DFT results

Within r²SCAN, AlMn$_9$ [P2$_1$, No. 4] is found to have a density of 6.10 g/cm³, an energy above competing phases of 20 meV/atom, a cohesive energy of 3.32 eV/atom and a states at Fermi level of 0.62 per eV per atom.

The (100) surface of Na$_2$Se$_5$Si$_2$ [Cmcm, No. 63] was studied in r²SCAN+rVV10, where its surface energy equals 0.3 J/m².